First-principles data

Formula, Method, Remark, Energy of reaction with all species adsorbed separately [eV]
OSiO* → SiO* + O* on Co/Si-terminated CoSi(100), optB88-vdW//rev-vdW-DF2, not checked against measurements, 0.55